First-principles data

Calculations on Co7In [Fm-3m] with r2SCAN yield a density of states within about 0.2 eV of the Fermi level of 0.836 states/eV per atom, a spin polarisation near the Fermi level of -64.60 % and a largest spin moment on one atom of 1.938 μB.
Calculations on NiMo$_{3}$Ta$_{2}$ [R-3m] (lattice parameters set to Ta$_{2}$V$_{3}$Ni values) with r2SCAN yield a density of states within about 0.2 eV of the Fermi level of 1.035 states/eV per atom, a Drude plasma energy (mean over directions) of 4.382 eV, a Drude plasma energy (in the basal plane) of 4.566 eV, a Drude plasma energy (along c) of 3.988 eV, a resistivity times mean free path, ρλ (mean over directions) of 8.643 10⁻¹⁶ Ω m² and a resistivity times mean free path, ρλ (in the basal plane) of 8.256 10⁻¹⁶ Ω m².
With MACE-MPA-0 (machine-learned potential), we obtain for AlAuZr$_{4}$N$_{2}$ [P-6m2] a shear modulus (Hill average) of 62.26 GPa, a Young's modulus (Hill average) of 162.5 GPa, an elastic constant C11 of 229.0 GPa, an elastic constant C12 of 91.54 GPa, an elastic constant C13 of 102.7 GPa and an elastic constant C33 of 199.5 GPa.
With SevenNet-l3i5+D3(BJ) (machine-learned potential), we obtain for K2FeGeTe4 [I-42m] an elastic constant C44 of 9.30 GPa, a Poisson's ratio (Hill average) of 0.295, a longitudinal speed of sound in a polycrystal of 2.643 km/s, a transverse speed of sound in a polycrystal of 1.424 km/s and an elastic Debye temperature of 151.2 K.
Calculations on zeta′-SnAu$_{5}$ (external pressure of 20 GPa) with HSE06 yield a calculated band gap of 0.0 eV. When SnAu5 (R32) at ambient pressure is measured, the band gap is 0 eV (a metal, no gap).
With r2SCAN, we obtain for Bi$_{2}$SnZn [I-42d] (+0.75% uniaxial strain parallel to [001]) a volume of 35 Å³ per atom.
With SevenNet-0 (machine-learned potential), we obtain for NiVBaAs$_{2}$ [I-4m2] (remark: without LO-TO splitting) a top optical phonon of 218 cm⁻¹.
With MACE-MPA-0 (machine-learned potential), we obtain for Sn$_{2}$Cu$_{2}$Ca [C2/m] a lowest optical phonon at the zone centre (negative if imaginary) of 81.42 cm⁻¹.
With r2SCAN, we obtain for UNa$_{2}$O$_{4}$ [I4/mmm] (remark: without LO-TO splitting) a top optical phonon of 738 cm⁻¹.
Calculations on CrAu$_{2}$O$_{2}$ [P-3m1] (under biaxial strain of +1% in the (0001) plane) with MS-PBEl (remark: doubtful) yield a density of states within about 0.2 eV of the Fermi level of 0.357 states/eV per atom.
With r2SCAN, we obtain for Al$_{2}$Se$_{3}$ [Imm2] a shear modulus (Hill average) of 21.55 GPa, a Young's modulus (Hill average) of 53.00 GPa, a Poisson's ratio (Hill average) of 0.230, a longitudinal speed of sound in a polycrystal of 4.011 km/s and a transverse speed of sound in a polycrystal of 2.376 km/s.
With r2SCAN, we obtain for KB$_{3}$S$_{5}$ [P1] (remark: without LO-TO splitting) a top optical phonon of 967 cm⁻¹.